TiWGe (P-62m, no. 189) by DFT (PBEsol) → volumetric mass density 10.91 g cm⁻³, average nearest-neighbor distance 2.585 Å, unit-cell edge length a 7.000 Å, c-axis lattice parameter 3.274 Å, mean distance between the tungsten site and the 12 closest atoms 2.843 Å
ordered AlIn<sub>0.5</sub>Ga<sub>0.5</sub>O<sub>3</sub> (R3, no. 146), +1.6% uniaxial strain along [11-20], other dimensions held by DFT (PBEsol) → conduction-band effective mass 0.30 mₑ
4H-SiC (P63mc) by DFT (PBEsol) → bulk modulus B<sub>0</sub> 222 GPa [observed: bulk modulus = 220 GPa (4H, 300 K, adiabatic, from measured elastic constants)]
Co<sub>4</sub>Pt<sub>2</sub>TiNiAl<sub>8</sub> (Imm2, no. 44) by optB88-vdW → average DOS within approximately ±0.4 eV of the Fermi level 0.542 states/eV per atom
Zr2Nb2CrC5 (R-3m) by DFT (PBE) (remark: doubtful) → atomic volume 11.3 Å³ per atom
Hf2NbN3 (Immm) by vdW-DF-cx → atomic volume 11.3 Å³ per atom
tetragonal γ-lithium aluminate by rigid-ion Morse (force field) → G<sub>H</sub> 21.77 GPa, Hill Young's modulus E<sub>H</sub> 61.76 GPa, c<sub>11</sub> 119.6 GPa, c<sub>12</sub> 117.5 GPa, c<sub>13</sub> 124.8 GPa, c<sub>33</sub> 236.8 GPa
Bi<sub>2</sub>ScAlO<sub>6</sub> (P4/mmm, no. 123), at 10 GPa by DFT (PBE) → calculated E<sub>g</sub> (direct) 1.316 eV